* TlAgS in #11: DFT-HSE06 calculated band gap 0.98 eV
* KCuSe in #194: HSE06 with spin-orbit coupling calculated band gap 1.30 eV
* CaPt₂As in #194: r²SCAN+rVV10 calculated band gap 0.00 eV
* SrAg2Se2 in I4/mmm: HSEsol calculated band gap 1.22 eV